monoclinic PbSiGe (Cm, no. 8), constrained to the SnSiGe lattice by r2SCAN+SOC → average DOS within approximately ±0.2 eV of the Fermi level 0.063 states/eV per atom
tetragonal Fe2Co4GePb (P4/mmm, no. 123) by DFT (PBEsol) (remark: doubtful) → average DOS within approximately ±0.2 eV of the Fermi level 0.761 states/eV per atom
rutile vanadium(IV) oxide (P42/mnm, no. 136), [001] axis strained by +2.4%, remaining dimensions unchanged by DFT (PBEsol) → average DOS within approximately ±0.2 eV of the Fermi level 0.531 states/eV per atom, spin polarisation of the electronic states near the Fermi level 95.75 %, max. atomic spin moment ms 1.041 μB, E_strain 7.260 meV per atom, applied uniaxial stress (σ > 0 for tension) 10.40 GPa
hexagonal Cu2NbN2Br (P-6m2, no. 187), (10-10) in-plane biaxial strain of +4.5%, no out-of-plane cell relaxation by DFT-LDA → average DOS within approximately ±0.2 eV of the Fermi level 0.705 states/eV per atom, E_strain 50.12 meV per atom, average in-plane stress (tensile positive) 12.41 GPa
PbSiPAs (R3m), at 4 GPa by rev-vdW-DF2 (remark: doubtful) → average DOS within approximately ±0.2 eV of the Fermi level 0.283 states/eV per atom
rhombohedral AgIn2 (R3m, no. 160), uniaxial strain ∥ [11-20]: +1.5% by DFT (PBE) (remark: doubtful: the cells may differ in a second way, such as a distortion that only some of them made, so their differences needn't come from the stated change) → average DOS within approximately ±0.2 eV of the Fermi level 0.386 states/eV per atom, E_strain -2.622 meV per atom, applied uniaxial stress (σ > 0 for tension) 0.380 GPa
gamma-molybdenum monocarbide (P-6m2, no. 187), uniaxial strain ∥ [0001]: +0.5% by r2SCAN meta-GGA → average DOS within approximately ±0.2 eV of the Fermi level 0.199 states/eV per atom, Fermi-surface average of vF 5.710 10⁵ m/s, E_strain 0.569 meV per atom, applied uniaxial stress (σ > 0 for tension) 4.047 GPa
RhNiCu (I4mm) by DFT (PBE) → average DOS within approximately ±0.2 eV of the Fermi level 1.256 states/eV per atom, Fermi-surface average of vF 2.779 10⁵ m/s, spin polarisation of the electronic states near the Fermi level -41.67 %, max. atomic spin moment ms 0.684 μB
cubic gold (Au) (Fm-3m, no. 225) by r2SCAN meta-GGA (remark: doubtful) → average DOS within approximately ±0.2 eV of the Fermi level 0.269 states/eV per atom
cubic TiFeSb (F-43m, no. 216) by rSCAN (remark: doubtful) → average DOS within approximately ±0.2 eV of the Fermi level 0.448 states/eV per atom, Fermi-surface average of vF 3.700 10⁵ m/s, spin polarisation of the electronic states near the Fermi level -83.89 %, max. atomic spin moment ms 1.994 μB
orthorhombic Au2Ta2P3Cl3 (Amm2, no. 38) by DFT-LDA → average DOS within approximately ±0.2 eV of the Fermi level 0.384 states/eV per atom
monoclinic RbYAg8 (C2/m, no. 12) by DFT (PBE) → average DOS within approximately ±0.2 eV of the Fermi level 0.329 states/eV per atom